Formula	Functional	Remark	Reaction energy at infinite separation of the adsorbed species [eV]
the reaction ZrCpCl* → Zr(Cp)* + Cl* on Al-terminated D023-ZrAl3(110)	optB88-vdW//rev-vdW-DF2	this method puts whole depositions too far uphill	-0.09